Task: estimate the vdW-DF-cx result for RuPdGaAl in F-43m.
Answer: density of states N(E) averaged over approximately EF ± 0.4 eV 0.390 states/eV per atom

Q: What does r2SCAN-L give for an Ag dopant on a Si site (AgSi) (12-fold site) in C49-titanium disilicide (1 in 20)?
A: The density of states N(E) averaged over approximately EF ± 0.4 eV is 0.322 states/eV per atom.

Task: estimate the WC result for a Mn dopant on a Co site (MnCo) (site 2 of 2) in tetragonal Co4Pt5Ni in P4/mmm (25% Mn).
Answer: density of states N(E) averaged over approximately EF ± 0.4 eV 1.208 states/eV per atom, spin polarization around the Fermi energy -41.47 %, total magnetic moment per cell 11.96 μB and largest single-site spin moment (m_max) 3.663 μB

Q: What does r2SCAN+rVV10 give for Fe3Ni3Pt8In2 in Fmm2?
A: The density of states N(E) averaged over approximately EF ± 0.4 eV is 0.546 states/eV per atom, the spin polarization around the Fermi energy is -46.10 % and the largest single-site spin moment (m_max) is 3.449 μB.

Task: estimate the DFT-HSE06 result for tetragonal Pd8Zn2Se in P4/mmm.
Answer: density of states N(E) averaged over approximately EF ± 0.4 eV 0.442 states/eV per atom

Task: estimate the DFT-r2SCAN result for orthorhombic AlIn3SbTe3 in Immm.
Answer: density of states N(E) averaged over approximately EF ± 0.4 eV 0.332 states/eV per atom

Q: What does DFT-r2SCAN give for an In dopant on a Ga site (InGa) in hexagonal Ti6Ga2P in P-62m (1 in 6)?
A: The density of states N(E) averaged over approximately EF ± 0.4 eV is 0.876 states/eV per atom.

Task: estimate the DFT-PBEsol result for a neutral C vacancy (VC) (next to 3 Mo and 3 W) in hexagonal ordered W0.75Mo0.25C in P-6m2 (32-atom cell).
Answer: density of states N(E) averaged over approximately EF ± 0.4 eV 0.253 states/eV per atom